{"formula": "gaseous ZnMe(SiCl3)", "case": "name: methyl(trichlorosilyl)zinc", "xc": "G0W0@ωB97X-D3(BJ)//ωB97X-D3(BJ)", "remark": "not checked against measurements", "negative of the energy of occupied level 2 relative to vacuum, counted from the highest, degenerate levels grouped [eV]": 11.5, "negative of the energy of occupied level 3 relative to vacuum, counted from the highest, degenerate levels grouped [eV]": 11.6, "negative of the energy of occupied level 4 relative to vacuum, counted from the highest, degenerate levels grouped [eV]": 11.9, "negative of the energy of occupied level 5 relative to vacuum, counted from the highest, degenerate levels grouped [eV]": 12.6, "negative of the energy of occupied level 6 relative to vacuum, counted from the highest, degenerate levels grouped [eV]": 13.8, "negative of the energy of occupied level 7 relative to vacuum, counted from the highest, degenerate levels grouped [eV]": 14.0}
{"formula": "the reaction Al(dmap)Cl* → Al(dmap)* + Cl* on Al-terminated Ni2Al3(10-11)", "case": "dmap: 1-dimethylamino-2-propoxide", "xc": "r2SCAN+rVV10//rev-vdW-DF2", "remark": "this method puts whole depositions too far uphill", "energy of reaction with all species adsorbed separately [eV]": 0.05}